At the r²SCAN level, one Sc atom dissolved in the fluorosilicate dielectric (SiOF) with 7% F (q = +1, mean over supercells) (remark: the glass is a bond-switching model; an electronic state is unsure) shows a Bader net charge qB of Sc at the top of the migration barrier of 1.68 e, a net spin moment at the transition state of migration of 0.7 Bohr magnetons, a distance from Sc to its nearest atom at the transition state of migration of 1.89 angstrom and a network deformation energy of the glass in the activated state of the diffusion hop of 8.14 eV.
According to r²SCAN, the (Mg_Al + Sc_Al) complex in wurtzite aluminum nitride (space group P6_3mc, hexagonal) (charge -1, atom: Sc with 4 N at 2.00 to 2.09 Å, part of the defect) has a net Bader charge on Sc in the ground state of 1.83 e.